First-principles data

Within DFT (r2SCAN), an In atom (neighbours O at 2.04, 2.11, 2.16 and 2.24 Å; H at 1.78 Å; nearest metal In at 3.09 Å; 1.78 Å from the defect) at interstitial H (charge -1; as H on metal; nearest metals In at 1.8 Å, Ga at 1.9 Å, Ga at 2.5 Å, Ga at 2.8 Å and In at 3.8 Å) in amorphous InGaZnO4 (cooled at 3 K/ps) (remark: such values missed their lab check, which had only other elements; a learned potential made the glass; usually not the lowest form at this charge; includes a lasting rearrangement of the glass) is found to have a quadrupole coupling C_Q of ¹¹⁵In of 206 MHz and a field-gradient asymmetry η of 0.54.